First-principles data

[rev-vdW-DF2] monoclinic ordered W0.75Mo0.25S0.5Te1.5 in Pm, uniaxially strained by -3.6% along [100]: average volume per atom = 24.1 Å³ per atom
[MACE-MPA-0 (machine-learned potential)] tetragonal Sn3ZrPtS7 in I4mm: average volume per atom = 24.8 Å³ per atom
[PBE0@PBE] γ-P3N5, (001)-plane biaxial strain: +2.4%: calculated smallest valence-to-conduction band gap at the same k-point = 4.921 eV
[r2SCAN] tetragonal TaCo2Al in P4/mmm: mean density of states in a window of roughly ±0.2 eV centred on EF = 0.651 states/eV per atom, mean carrier speed at the Fermi energy = 4.088 10⁵ m/s